* InSc2C MAX phase: r2SCAN elongation of the Wulff shape 1.2, ECS flatness 1, relative area of the most exposed facet family in the Wulff construction 40 %, ⟨γ⟩_Wulff 1.297 J/m², nanoparticle formation energy (size 5 nm) -0.483 eV/atom, particle sphericity from the Wulff construction 0.92
* FeCu3Al6 (P3m1): r2SCAN elongation of the Wulff shape 1.08, ECS flatness 1, relative area of the most exposed facet family in the Wulff construction 34 %, ⟨γ⟩_Wulff 1.49 J/m², nanoparticle formation energy (size 5 nm) -0.055 eV/atom, particle sphericity from the Wulff construction 0.94